Simulation summary

Formula; Space group; System; Method; Remark; Result
ordered Mg0.5Cd0.5S0.5Te0.5(11-20) surface; R3m; film 4.3 angstroms in thickness; HSE06; -; EA 3.1 eV
TaMo2C(11-20) surface; P63/mmc; film 6.0 angstroms in thickness; HSE03; -; calculated energy band gap 0.0 eV
IrB2; Pmmn; -; PBEsol; -; average volume per atom 9 A^3/atom
Hf2Nb2CN3; P4/mmm; neutral Hf antisite on the Nb site (Hf_Nb), supercell size: 32 atoms, reference: pure elements; PBEsol; -; formation enthalpy -1.3 eV
Al3In3P2As3Sb; Pmm2; -; PET-OMAD-S (machine-learned potential); -; "longitudinal wave speed c_L in a polycrystal 4.686 km s⁻¹; transverse elastic wave velocity in the polycrystal 2.531 km s⁻¹; Debye temperature Θ_D from the average sound velocity 286.1 K"
PtCuAl; F-43m; -; PET-OMat-S (machine-learned potential); -; wavenumber of the lowest-lying optical phonon at the Brillouin zone centre (negative if imaginary) 177.9 cm^-1
Y8GaSb3Te4; R-3m; Pb substituting for Sb, 1 in 6; r2SCAN; -; "lattice parameter a 8.733 Å; lattice constant c 21.47 Å; mean distance between the dopant and its 6 nearest neighbours 3.040 Å; relative change in volume per atom 0.450 %"
FeGeOSe; Pca21; -; r2SCAN+rVV10; "not the ground state; doubtful"; hole conductivity effective mass (directional harmonic mean) 0.774 m0
YZrP2(10-10) surface; R-3m; film 8.8 angstroms in thickness; r2SCAN+D3(BJ); -; surface energy per unit area 2.2 J m⁻²
Mg2CuNiGe2; -; (010)-cut slab, ~12 Å thick ({001} of the parent tetragonal lattice); r2SCAN; -; D(E) averaged from about 0.2 eV below to about 0.2 eV above E_F 0.532 states/eV per atom
ordered AlAs0.25P0.25Sb0.5; P2/m; -; LAK; doubtful: it includes the strain energy of another functional's geometry; formation energy referenced to the R-3m phases of Al2AsSb and Al2PSb 4.729 meV/atom
Ta2Mn; I4/mmm; neutral Mn-site vacancy (V_Mn), 27-atom simulation cell; r2SCAN+SOC; -; D(E) averaged from about 0.4 eV below to about 0.4 eV above E_F 0.460 states/eV per atom
ordered Mg0.2Cd0.8Se0.4Te0.6; Cm; -; PBEsol; -; enthalpy of formation -0.5 eV atom⁻¹
Cs4Co2Se3SF2; Cm; -; DD-r2SCANH+SOC; -; calculated energy band gap 2.0 eV
ordered CdS0.875Se0.125; Pmm2; neutral S-site vacancy (V_S) (site 2 of 5), supercell size: 32 atoms, reference: pure elements; PBEsol; -; formation enthalpy 2.8 eV
InBi; P4/nmm; Y substituting for In, 1 in 16; PBEsol; -; D(E) averaged from about 0.4 eV below to about 0.4 eV above E_F 0.422 states/eV per atom